3R-MoS2 (space group R3m), interstitial B | r2SCAN+rVV10 (remark: the spin is unsure; a lower state may be missing) | local magnetic moment on the B atom in charge state -2, within its PAW sphere 0.00 μ_B